Mg2PbSe2S (C2/m) | PBEsol | ω_max(Γ) of the simulation cell: 306.3 1/cm | mixing enthalpy with respect to P3̄m1 Mg₂PbS₃ and P3̄m1 Mg₂PbSe₃: 3.209 meV atom⁻¹
Ca3Ga3Si2NbO14 (P321) | r²SCAN | ω_max(Γ) of the simulation cell: 997.1 1/cm
Ta₃NbN₄O₄ (Cm) | r²SCAN | ω_max(Γ) of the simulation cell: 957.9 1/cm | mixing enthalpy with respect to C2/m TaNO and C2/m NbNO: 4.645 meV atom⁻¹
TlInS (P3m1) | r²SCAN | ω_max(Γ) of the simulation cell: 208.3 1/cm | mixing enthalpy with respect to P3̄m1 In₂S and P3̄m1 Tl₂S: -11.81 meV atom⁻¹
HfSnO4 (I41/amd) | r²SCAN | ω_max(Γ) of the simulation cell: 863.9 1/cm
SrBiO₃ (R3) | r2SCAN+D3(BJ)-ATM | ω_max(Γ) of the simulation cell: 592.4 1/cm
TiAsPS₆ (R3) | HSE06+D3 | ω_max(Γ) of the simulation cell: 571.3 1/cm | mixing enthalpy with respect to R3 TiP₂S₆ and R3 TiAs₂S₆: 5.508 meV atom⁻¹
YGaO₂S (P4mm) | HSE06 | ω_max(Γ) of the simulation cell: 666.2 1/cm
Ti₂Pt₂S₇Te (Cm) | r²SCAN | ω_max(Γ) of the simulation cell: 411.3 1/cm
LuFBr₂ (Immm) | SevenNet-l3i5+D3(BJ) (machine-learned potential) | ω_max(Γ) of the simulation cell: 460.6 1/cm
AgMnInTe₃ (P1), +3% (100) biaxial strain | r²SCAN | ω_max(Γ) of the simulation cell: 187.3 1/cm | maximum spin magnetic moment on a single atom: 4.494 μB | E_strain: 8.957 meV atom⁻¹ | half-trace of the in-plane stress tensor (compression negative): 1.436 GPa
CsRb2InBrCl3 (Pm) | PBEsol | ω_max(Γ) of the simulation cell: 142.8 1/cm